With r²SCAN, we obtain for orthorhombic Ca2Rh3Al9 [#63] a bare Drude plasma energy of 3.42 eV, a smallest eigenvalue of the unscreened plasma frequency tensor of 2.41 eV, an energy of the lowest-lying plasmon of 16.16 eV, an αs (opaque sample) of 46 %, a light transmittance τv of a 10 nm layer of 31 % and a width of the photon-energy range with hyperbolic dispersion of 0.00 eV. With r2SCAN+U, we obtain for triclinic Cs2RbV3F12 [#2] an E above hull of 0.0 meV/atom and a density of 3.94 g cm⁻³.